Task: estimate the r2SCAN meta-GGA result for monoclinic HfTa2NbC4 (space group Cm) ((001) plane strained biaxially by -0.75%).
Answer: volume 11 Å³ per atom

Q: What does DFT-LDA give for Ga4As3Sb (space group R3m) (-0.8% biaxial strain in the (0001) plane)?
A: The energy relative to the unstrained cell is 1.397 meV/atom and the mean in-plane stress, positive in tension is -1.216 GPa.